Compound & System & Method & Remark & log10 of the frequency factor for reaction of the adsorbed molecule in s⁻¹ at 250 °C & log10 of the forward rate constant from the adsorbed state (s⁻¹) at 250 °C \\
\hline
a-SiO2 (4.1 OH/nm²) & reaction Ru(dmbd)(CO)3 → Ru(dmbd)(CO)2* + CO (Ru(dmbd)(CO)3 = tricarbonyl(2,3-dimethylbutadiene)ruthenium) at a full inhibitor layer of acetic acid (bound by AcOH + OH* → C2H3O2* + H2O; 3.4 per nm²), less one molecule per cell,, A = 1.45 nm², P = 10 Pa & transition-state theory on r²SCAN+rVV10 & not checked against measurements; one patch of a glass that a learned potential made; the slab has a lower form; with estimated vibrations & 12.7 & -4.0 \\
amorphous HfO2 with 6.7 OH per nm² & reaction Hf(NMe2)4 → HfC8H24N4(H)* (in which the surface's O-H bond parts, with what it took from the surface in brackets; Hf(NMe2)4 = tetrakis(dimethylamido)hafnium) at a full inhibitor layer of butylamine (bound by BuNH2 + OH* → C4H10N* + H2O; 4.2 per nm²), less one molecule per cell,, 1.19 nm² cell, gas at 10 Pa & transition-state theory on r²SCAN+rVV10 & not checked against measurements; from a constrained structure, not a true saddle; one patch of a glass that a learned potential made; the top may be a constrained point on the way into the layer; with estimated vibrations & 7.5 & -0.4 \\
non-crystalline Si3N4 with 4.3 surface NH2 and 4.3 surface NH per square nanometer & reaction N-H* + Si2Cl6 → N-SiCl3* + SiHCl3, A = 1.16 nm², P = 10 Pa & transition-state theory on r²SCAN+rVV10 & this method missed its lab check on sticking probabilities; a higher saddle may lie on the way; includes a surface proton's move; its edge-sharing tetrahedra may be unusually reactive; one patch of a glass that a learned potential made; the slab has a lower form; with estimated vibrations & 13.3 & 4.6 \\
bare TiN(100) slab & reaction [C2H3O2]* + Ru(dmbd)(CO)3 → [C2H3O2]Ru(dmbd)(CO)2* + CO (Ru(dmbd)(CO)3 = tricarbonyl(2,3-dimethylbutadiene)ruthenium) at a full inhibitor layer of acetic acid (bound by AcOH → C2H3O2* + ½ H2; 5.6 per nm²), A = 1.78 nm², P = 10 Pa & transition-state theory on r²SCAN+rVV10 & not checked against measurements; from a constrained structure, not a true saddle; its electronic state is in doubt; with estimated vibrations & 11.1 & -29.0 \\
bare Ru(0001) & reaction [C6H6N]* + Ru(cymene)(chd) → [C6H6N]Ru(cymene)* + chd (Ru(cymene)(chd) = (1,3-cyclohexadiene)(p-cymene)ruthenium) at a full inhibitor layer of aniline (bound by aniline → C6H6N* + ½ H2; 1.9 per nm²), less one molecule per cell,, 1.57 nm² cell, gas at 10 Pa & transition-state theory on r²SCAN+rVV10 & not checked against measurements; crowded by its periodic images; from a constrained structure, not a true saddle; with estimated vibrations & 13.1 & -6.1 \\
clean W(110) & reaction Hf(NMe2)4 → Hf(NMe2)3* + NMe2* (Hf(NMe2)4 = tetrakis(dimethylamido)hafnium) at a full inhibitor layer of methanesulfonic acid (bound by MeSO3H → CH3SO3* + ½ H2; 6.1 per nm²), less one molecule per cell,, A = 1.48 nm², P = 10 Pa & transition-state theory on r²SCAN+rVV10 & not checked against measurements; a lower path may exist; from a constrained structure, not a true saddle; its electronic state is in doubt; the inhibitors move aside, over an unknown barrier; with estimated vibrations & 8.2 & -24.6 \\
clean Cu(111) & reaction Ru(tmm)(CO)3 → Ru(CO)3* + tmm* (Ru(tmm)(CO)3 = tricarbonyl(trimethylenemethane)ruthenium) at a full inhibitor layer of 1-hexyne (bound by BuCCH → C6H9* + ½ H2; 6.1 per nm²), A = 1.48 nm², P = 10 Pa & transition-state theory on r²SCAN+rVV10 & not checked against measurements; from a constrained structure, not a true saddle; the inhibitors move aside, over an unknown barrier; with estimated vibrations & 13.3 & -26.1 \\
bare Mo(110) & reaction [C6H5N]H* + Ru(EtCp)2 → [C6H5N]Ru(EtCp)* + EtCpH (Ru(EtCp)2 = bis(ethylcyclopentadienyl)ruthenium) at a full inhibitor layer of aniline (bound by aniline → C6H6N* + ½ H2; 2.6 per nm²), 1.54 nm² cell, gas at 10 Pa & transition-state theory on r²SCAN+rVV10 & not checked against measurements; with estimated vibrations & 12.9 & -19.7 \\